DFT-r2SCAN run on MgS4Tb2 (Cmc21) (remark: 4f moments left out) finished: magnetic moment per atom = 0.00 μ_B/atom
DFT-r2SCAN run on NU (R-3m) finished: magnetic moment per atom = 0.00 μ_B/atom
DFT-r2SCAN run on Ac2MgS4 (Fddd) finished: magnetic moment per atom = 0.00 μ_B/atom
r2SCAN+U run on BaCo(TeO3)2 (P21) finished: magnetic moment per atom = 0.00 μ_B/atom
DFT-r2SCAN run on Si4Th3 (Immm) finished: magnetic moment per atom = 0.00 μ_B/atom
DFT-r2SCAN run on BiBrHgS2 (C2/m) finished: magnetic moment per atom = 0.00 μ_B/atom
HSEsol run on CsFHfO2 (P4/mmm) finished: magnetic moment per atom = 0.00 μ_B/atom
DFT-r2SCAN run on Cs2YInCl6 (Fm-3m) finished: magnetic moment per atom = 0.00 μ_B/atom
DFT-r2SCAN run on B2BaO6Si (R-3) finished: magnetic moment per atom = 0.00 μ_B/atom
DFT-r2SCAN run on InLiSe2 (Pna21) finished: magnetic moment per atom = 0.00 μ_B/atom
DFT-r2SCAN run on Cs2Pd3S4 (Fmmm) finished: magnetic moment per atom = 0.00 μ_B/atom
DFT-PBE run on double perovskite GeLa2MgO6 finished: magnetic moment per atom = 0.00 μ_B/atom
DFT-r2SCAN run on MnNiS2 (Pnnm) finished: magnetic moment per atom = 0.00 μ_B/atom
DFT-r2SCAN run on AgC (P-6m2) finished: magnetic moment per atom = 0.00 μ_B/atom
r2SCAN+rVV10 run on Ca2CrO6Re (R-3) finished: magnetic moment per atom = 0.10 μ_B/atom
r2SCAN+rVV10 run on FOV (Pca21) finished: magnetic moment per atom = 0.67 μ_B/atom